{"compound": "reaction Rh(EtCp)(chd)* → Rh(EtCp)* + chd* on Rh(111) precovered with 7.6 O per nm²", "system": "1.57 nm² cell, chd: 1,3-cyclohexadiene", "method": "RPBE//rev-vdW-DF2", "remark": "the layer has a lower arrangement that the search missed; counts from the reactant's rearranged layer; the top may be too high, as its layer is in a higher form than the reactant's; the search may have missed a lower arrangement of the layer; DFT didn't follow the whole path; it binds differently on the clean surface", "energy of the transition state less that on the clean surface, both relative to the gas [eV]": -1.73}